crystal; space group; method; result
Ge2Pd13; P-1, #2; DFT-r2SCAN; "crystal elongation from the Wulff construction 1.02; degree of flatness of the equilibrium particle shape 1.01; area fraction of the dominant facet family in the Wulff shape 15 %; mean surface energy of the equilibrium morphology 1.45 J m⁻²; formation energy E_f of 5 nm NPs -0.044 eV/atom; equilibrium crystal shape (ECS) sphericity Ψ 0.94"
Li2SrRuSi; P4/nmm; DFT-r2SCAN; compression modulus 28 GPa
LiMnNiSn; F-43m, #216; DFT-r2SCAN; theoretical VBM–CBM gap 0.00 eV
Ba3Si6O12N2; P-3; DFT-HSE06; theoretical Eg^dir 6.61 eV